DFT results

| compound | space group | case | functional | remark | result |
|---|---|---|---|---|---|
| V₂NiCu | P4/mmm, tetragonal | neutral vanadium on the Ni site, 36-atom cell | r2SCAN | - | mean radial displacement of the defect's first coordination shell (positive outward) 0.032 Å; largest displacement of a host atom 0.051 Å |
| NbCoAl | Amm2, orthorhombic | neutral V(Co) defect (site 1 of 3), 36-atom cell | r2SCAN | - | mean radial displacement of the defect's first coordination shell (positive outward) -0.009 Å; largest displacement of a host atom 0.132 Å |
| SrZnBiH | P3m1, trigonal | neutral V(Sr) defect, 36-atom cell | r2SCAN | - | mean radial displacement of the defect's first coordination shell (positive outward) 0.210 Å; largest displacement of a host atom 0.223 Å |
| MgCr₂Te₄ | Fd3̄m, cubic | neutral Mg(Cr) defect, 28-atom cell | r2SCAN | - | mean radial displacement of the defect's first coordination shell (positive outward) 0.120 Å; largest displacement of a host atom 0.145 Å |
| Sc2Ga2GeO8 | C2/m | neutral Ge-on-Ga antisite, 26-atom cell | r2SCAN | - | mean radial displacement of the defect's first coordination shell (positive outward) 0.053 Å; largest displacement of a host atom 0.115 Å |
| Pd₃Sn | I4/mmm, tetragonal | neutral V(Sn) defect, 32-atom cell | r2SCAN | - | mean radial displacement of the defect's first coordination shell (positive outward) -0.039 Å; largest displacement of a host atom 0.065 Å |
| TaNbSi₂P₂ | P4mm, tetragonal | neutral V(Ta) defect, 24-atom cell | r2SCAN | - | mean radial displacement of the defect's first coordination shell (positive outward) -0.006 Å; largest displacement of a host atom 0.148 Å |
| SrPt₂Cd₄ | P4₂/mnm, tetragonal | neutral Sr(Pt) defect, 28-atom cell | r2SCAN | - | mean radial displacement of the defect's first coordination shell (positive outward) 0.204 Å; largest displacement of a host atom 0.622 Å |
| Ga₆AlAs₄Sb₃ | Cm, monoclinic | neutral V(As) defect (site 1 of 4), 42-atom cell | r2SCAN | - | mean radial displacement of the defect's first coordination shell (positive outward) -0.623 Å; largest displacement of a host atom 2.428 Å |
| Fe₃RhSb₈ | P2/m, monoclinic | neutral V(Fe) defect (site 1 of 2), 24-atom cell | PBEsol | - | mean radial displacement of the defect's first coordination shell (positive outward) -0.025 Å; largest displacement of a host atom 0.074 Å |
| HfTiIr₂Co₂Zn₂ | P4̄m2, tetragonal | neutral V(Ir) defect, 32-atom cell | r2SCAN | - | mean radial displacement of the defect's first coordination shell (positive outward) -0.042 Å; largest displacement of a host atom 0.147 Å |
| LaZn₃N₃ | P6₃/mmc, hexagonal | neutral V(La) defect, 42-atom cell | r2SCAN | - | mean radial displacement of the defect's first coordination shell (positive outward) 0.150 Å; largest displacement of a host atom 0.203 Å |
| MnCo₃Se₄ | P4̄3m, cubic | neutral V(Mn) defect, 32-atom cell | r2SCAN | - | mean radial displacement of the defect's first coordination shell (positive outward) -0.086 Å; largest displacement of a host atom 0.101 Å |
| Al6P5Sb | C2 | neutral P-on-Al antisite (site 2 of 3), 36-atom cell | r2SCAN | - | mean radial displacement of the defect's first coordination shell (positive outward) 0.036 Å; largest displacement of a host atom 0.155 Å |
| Ga₃Al₃P₅Sb | P3m1, trigonal | neutral V(Ga) defect (site 1 of 3), 36-atom cell | r2SCAN | - | mean radial displacement of the defect's first coordination shell (positive outward) -0.069 Å; largest displacement of a host atom 0.174 Å |
| CuInTe₂ | Pmn2₁, orthorhombic | neutral Cu(Te) defect (next to 3 Cu and 1 In), 32-atom cell | r2SCAN | doubtful: a label or description may not fit the structure that was computed | mean radial displacement of the defect's first coordination shell (positive outward) -0.598 Å |